Task: estimate the PBEsol on HSE06 geometries result for a nearest-neighbor C(Si)–H(i) pair in low quartz (SiO2) (charge 0, spin 1/2, about C1 symmetry, nucleus: C with 3 O at 1.33 to 1.38 Å, part of the defect and with the most spin) (remark: this charge is never the stable one).
Answer: isotropic ¹³C hyperfine coupling a 427 MHz, axial ¹³C hyperfine coupling b (A∥ = a + 2b) 64.7 MHz and net spin on the atom (in its Voronoi cell) 0.629 electrons

Task: estimate the hybrid DFT (HSE06) result for interstitial B in 4H-SiC (space group P63mc) (4H polytype, charge +2, spin 1/2, about C3v symmetry, nucleus: C with 4 Si at 1.87 to 1.89 Å, 2.92 Å from the atom with the most spin, mean of 3 alike).
Answer: isotropic ¹³C hyperfine coupling a 5.19 MHz, axial ¹³C hyperfine coupling b (A∥ = a + 2b) 1.43 MHz, net spin on the atom (in its Voronoi cell) 0.013 electrons, net s spin on the atom (in its PAW sphere) 0.001 electrons and net p spin on the atom (in its PAW sphere) 0.004 electrons